SevenNet-l3i5 (machine-learned potential) run on In2Ga3Sb5 [I-4m2] finished: Voigt–Reuss–Hill shear modulus = 15.04 GPa, Young's modulus (Voigt–Reuss–Hill average) = 38.34 GPa, c11 = 51.75 GPa, c12 = 13.28 GPa, c13 = 20.38 GPa, c33 = 43.22 GPa
MACE-MPA-0 (machine-learned potential) run on TaPd2Pt [P4/mmm] finished: Voigt–Reuss–Hill shear modulus = 76.20 GPa, Young's modulus (Voigt–Reuss–Hill average) = 203.6 GPa, c11 = 325.4 GPa, c12 = 181.7 GPa, c13 = 154.2 GPa, c33 = 254.0 GPa
SevenNet-0 (machine-learned potential) run on Sc2NiAg [P4/mmm] finished: Voigt–Reuss–Hill shear modulus = 20.79 GPa, Young's modulus (Voigt–Reuss–Hill average) = 57.61 GPa, c11 = 113.6 GPa, c12 = 66.51 GPa, c13 = 71.95 GPa, c33 = 105.2 GPa
PET-OMat-S (machine-learned potential) run on Pd2CoAu [P4/mmm] finished: Voigt–Reuss–Hill shear modulus = 53.02 GPa, Young's modulus (Voigt–Reuss–Hill average) = 142.9 GPa, c11 = 244.2 GPa, c12 = 97.45 GPa, c13 = 133.1 GPa, c33 = 196.2 GPa
DFT-PBEsol run on CaCd2Ga2N4 [Cm] finished: Voigt–Reuss–Hill shear modulus = 51.77 GPa, Young's modulus (Voigt–Reuss–Hill average) = 135.9 GPa, Hill-averaged Poisson ratio = 0.313, polycrystalline longitudinal sound velocity = 5.525 km s⁻¹, shear sound speed (polycrystalline) = 2.885 km s⁻¹
PET-OMat-S (machine-learned potential) run on ordered HfSi0.75Ge0.25 [Pm] finished: Voigt–Reuss–Hill shear modulus = 83.04 GPa, Young's modulus (Voigt–Reuss–Hill average) = 208.9 GPa, maximum zone-centre vibrational frequency of the computational cell = 385.0 1/cm, alloy formation enthalpy from the Pnma parent compounds HfSi and HfGe = 7.636 meV/atom, Hill-averaged Poisson ratio = 0.258, polycrystalline longitudinal sound velocity = 4.962 km s⁻¹
DFT-PBEsol run on YTlS2 [C2/m] finished: Voigt–Reuss–Hill shear modulus = 29.39 GPa, Young's modulus (Voigt–Reuss–Hill average) = 74.07 GPa, maximum zone-centre vibrational frequency of the computational cell = 265.8 1/cm, Hill-averaged Poisson ratio = 0.260, polycrystalline longitudinal sound velocity = 3.912 km s⁻¹, shear sound speed (polycrystalline) = 2.227 km s⁻¹
DFT-PBEsol run on Y6TeS12 [R-3] finished: Voigt–Reuss–Hill shear modulus = 24.26 GPa, Young's modulus (Voigt–Reuss–Hill average) = 64.92 GPa, c11 = 102.1 GPa, c12 = 58.91 GPa, c13 = 49.98 GPa, c33 = 85.42 GPa
DFT-PBEsol run on tribarium diantimonide [P-3m1] finished: Voigt–Reuss–Hill shear modulus = 13.34 GPa, Young's modulus (Voigt–Reuss–Hill average) = 34.64 GPa, c11 = 49.56 GPa, c12 = 25.80 GPa, c13 = 17.13 GPa, c33 = 41.96 GPa
PET-OMAD-S (machine-learned potential) run on NiCu2Zn [P4/mmm] finished: Voigt–Reuss–Hill shear modulus = 65.09 GPa, Young's modulus (Voigt–Reuss–Hill average) = 171.8 GPa, c11 = 205.8 GPa, c12 = 140.6 GPa, c13 = 130.1 GPa, c33 = 212.6 GPa
DFT-PBEsol run on Ba3Mg2Cu2As4 [P-3m1] finished: Voigt–Reuss–Hill shear modulus = 36.54 GPa, Young's modulus (Voigt–Reuss–Hill average) = 89.55 GPa, c11 = 106.6 GPa, c12 = 32.99 GPa, c13 = 30.04 GPa, c33 = 91.56 GPa
PET-OMat-S (machine-learned potential) run on B4N2PAs [P3m1] finished: Voigt–Reuss–Hill shear modulus = 137.0 GPa, Young's modulus (Voigt–Reuss–Hill average) = 332.7 GPa, c11 = 336.3 GPa, c12 = 110.0 GPa, c13 = 80.66 GPa, c33 = 562.3 GPa